DFT results

Crystal & Space group & Functional & Remark & Result \\
\hline
wurtzite-derived manganese germanium nitride & - & r2SCAN & - & EFG Vzz (Mn) 1.99 ×10²¹ V/m²; asymmetry parameter η of the Mn EFG tensor 0.88; magnitude of the Mn quadrupole coupling constant 15.9 MHz; Mn NQR frequency ν_NQR (highest line) 4.29 MHz; EFG Vzz (Ge) -0.79 ×10²¹ V/m²; asymmetry parameter η of the Ge EFG tensor 0.83 \\
WMo₃ & Fm3̄m, No. 225 & r2SCAN & metallic, and in good metals electrons carry most of the heat & Wiedemann–Franz estimate of κe at T = 300 K 110 W/(m K); ratio of bulk to shear moduli (K/G) 2.08; P-wave velocity VP 6.13 km s⁻¹; transverse speed of sound 3.32 km s⁻¹; average sound speed v_avg 3.70 km s⁻¹; Debye temperature (ΘD) 440 K; minimum lattice thermal conductivity 1.1 W/(m K) \\
Sc₈CTe₃S₃ & R3̄m, No. 166 & r2SCAN & - & average Bader charge of Sc 1.53 e; average Bader charge of C -2.49 e; average Bader charge of Te -1.44 e; average Bader charge of S -1.82 e \\
PdIrSe6 & P-1 & r2SCAN+rVV10 & - & n(Pd 4d) per atom summed over filled states 9.0; centroid of the occupied Pd 4d PDOS (E_VBM = 0) -2.76 eV; n(Ir 5d) per atom summed over filled states 7.6; centroid of the occupied Ir 5d PDOS (E_VBM = 0) -3.23 eV; n(Se 4p) per atom summed over filled states 4.2; centroid of the occupied Se 4p PDOS (E_VBM = 0) -3.63 eV \\
Eu₄BiI₅ & C2/m, No. 12 & r2SCAN+rVV10 & - & energy above the hull (EAH) 8 meV per atom; atomization energy per atom 3.62 eV per atom; theoretical density 5.78 g/cm^3; formation energy per atom including spin-orbit coupling -1.658 eV per atom \\
C₆H₁₂ClNO₂ & P2₁, No. 4 & r2SCAN+rVV10 & - & conduction-band density-of-states effective mass 9.7 m0; effective conduction band density of states (300 K) 7.6e+20 cm⁻³; gap to the next-higher conduction band 0.04 eV; effective hole mass 6.9 m0; density of states effective mass of holes 12 m0; effective valence band density of states (300 K) 1e+21 cm⁻³ \\
YSc₂Au & Cmcm, No. 63 & r2SCAN & - & on-site magnetic moment m_Y 0.21 μ_B; on-site magnetic moment m_Sc 0.22 μ_B; on-site magnetic moment m_Au 0.03 μ_B \\
Sr4Ge5Si2 & P2/m & r2SCAN & - & elastic stiffness C44 36.0 GPa; elastic stiffness C55 31.4 GPa; elastic stiffness C66 36.2 GPa; elastic stiffness C15 1.5 GPa; elastic stiffness C25 -3.1 GPa; elastic stiffness C35 0.3 GPa \\